Simulation summary

Within HSE06 hybrid DFT, Na4IrO4 (I4/m) is found to have a calculated band gap Eg of 2.4 eV.